crystal; space group; system; functional; remark; result
tetragonal diplatinum silicide(100) surface; -; 9.8 Å film; WC; doubtful: it includes the strain energy of another functional's geometry; surface formation energy 1.78 J/m^2
orthorhombic dibarium silicate; Pnma, #62; neutral barium vacancy (V_Ba) (20-fold site), 28-atom cell; r2SCAN+D4; -; "M_tot per cell 1.996 Bohr magnetons; highest spin magnetic moment among all atomic sites 0.498 Bohr magnetons"
N5 Ti3 Zr2(001) surface; C2/m, #12; 4.9 Å film; DFT-PBEsol; -; "mean nearest-neighbor separation 2.043 Å; distance between the top and bottom atomic planes of the slab 3.823 Å; minimum distance between any two atoms 1.993 Å"
Al1 Ga1 In2 O6; P-6m2, #187; neutral native indium interstitial (In_i), 30-atom cell; DFT-PBE; -; greatest distance moved by any host atom 2.338 Å
Cd1 Cl6 Ti1; C2, #5; two-dimensional structure, 1 layer; PBE+D3(BJ); -; formation enthalpy -1.39 eV/atom
Al8 As5 P3; R3m, #160; neutral aluminum vacancy (V_Al) (site 8 of 8), 48-atom cell, from the pure elements; PET-OMat-S (machine-learned potential); -; E_form 3.80 eV
Au1 Sb2 Sn2(100) surface; Aea2, #41; 9.9 Å film; DFT-PBEsol; -; "mean nearest-neighbor separation 2.745 Å; distance between the top and bottom atomic planes of the slab 8.569 Å; minimum distance between any two atoms 2.711 Å"
As1 Be1 Li1(100) surface; P4/nmm, #129; 5.6 Å film; HSE06@PBE; -; calculated bandgap energy 1.10 eV
C1 Hf2 N2 Zr1(10-10) surface; P-3m1, #164; 8.4 Å film; r2SCAN+rVV10; -; electronic density of states near the Fermi level (within about 0.2 eV) 0.315 states/eV per atom
chalcopyrite cadmium germanium diarsenide; -; -; DFT-PBEsol; -; volume 25.0 Å3/atom
CaPbTe2; R-3m; (11-20) surface, 9.0 Å film; DFT-PBE; doubtful: it includes the strain energy of another functional's geometry; surface formation energy 0.37 J/m^2
tetradymite-type Sb2SeTe2; -; two-dimensional structure, 2 layers; PBE+D3(BJ); -; "mean nearest-neighbor separation 2.984 Å; thickness d from the bottommost to the topmost atom 16.86 Å; mean interlayer d-spacing 9.800 Å"